| Compound | Symmetry | Functional | Remark | Hull distance [meV per atom] | Theoretical density [g/cc] |
|---|---|---|---|---|---|
| Y2SmLi3S6 | C2/m | r2SCAN | 4f levels left out | 1 | 3.60 |